DFT results

Nb2WMo6 (C2/m), (001) surface, 9.8 Å film | WC | WF: 3.36 eV
LaCoPdP$_{2}$ (lanthanum cobalt palladium phosphide) (P4/nmm), (110) facet, 4.1 Å film | DFT-PBEsol | WF: 3.46 eV
TaMoNiAl intermetallic (F-43m), (110) facet, 6.5 Å film | DFT-r2SCAN | WF: 4.52 eV
Pt6IrFe (I4/mmm), (100) surface, 5.8 Å slab | DFT-PBEsol | WF: 5.59 eV
La$_{2}$CuAl$_{6}$Si$_{4}$ (lanthanum copper aluminum silicide) (R-3m), (10-11) facet, 10.8 Å film | DFT-PBEsol | WF: 3.57 eV
MgLaPd$_{2}$Zn intermetallic (I-4m2), (100) facet, 4.0 Å film | DFT-PBEsol | WF: 3.64 eV
η-Ti$_{3}$N$_{2}$(11-20) surface (R-3m), 6.0 Å film | DFT-PBEsol | WF: 3.16 eV
TiMo$_{4}$ intermetallic (R-3m), (0001) facet, 9.1 Å film | DFT-r2SCAN | WF: 3.92 eV